Simulation summary

Task: estimate the HSE06 result for O-deficient site (V_O) with added H close to the a-HfO2/a-In2O3 interface (5.4 Å deep in a-HfO2, measured from interface 1) (remark: one site in one model; the passivant doesn't stay bonded at the defect).
Answer: total spin magnetisation in charge state +3 0.00 μB, nearest-neighbor distance of the H atom, to O, charge state +3 0.970 Å and IAO charge of the H atom, charge state +3 0.39 e

Q: What does LAK on r2SCAN geometries give for an O atom (bonded to 2 Ga and 1 Zn; 3.23 Å from the defect) at an O vacancy (charge 0; the missing O was bonded to 1 Ga and 3 Zn; nearest metals Zn at 1.5 Å, Ga at 1.7 Å, Zn at 1.8 Å, Zn at 2.5 Å and Ga at 3.3 Å) in amorphous Ga-Zn oxide (Ga:Zn = 1:1) (remark: such values missed their lab check; a learned potential made the glass)?
A: The ¹⁷O QCC (C_Q) is 4.89 MHz.

Q: What does HSE06 on r2SCAN geometries give for an In atom (bonded to 5 O; to 6 O without the defect; 3.95 Å from the defect) at interstitial H (charge -1; as a hydroxyl; nearest metals Ga at 2.4 Å, In at 2.5 Å, In at 2.6 Å, Zn at 2.7 Å and In at 3.0 Å) in amorphous In-Ga-Zn-O (In:Ga:Zn = 2:1:1) (remark: such values missed their lab check, which had only other elements; a learned potential made the glass; it may ionize in a larger cell; metals trap two of the electrons, and in HSE06 such forms are almost never as stable as charge +1)?
A: The ¹¹⁵In nuclear quadrupole coupling constant (C_Q) is -155 MHz.

Task: estimate the r2SCAN on HSE06 geometries result for the platinum-oxygen pair (Pt_Si–O_i) in Si (charge -1, spin 1/2, about Cs symmetry, nucleus: Si with 1 Pt at 2.34 Å and 3 Si at 2.34 to 2.36 Å, 2.34 Å from the atom with the most spin, mean of 2 alike) (remark: sensitive to the k-mesh).
Answer: atomic spin population (Voronoi partitioning) 0.148 electrons